r²SCAN gives Cd₄HgS₅ (I4̄m2, tetragonal) a mean atomic volume of 25.5 Å^3/atom.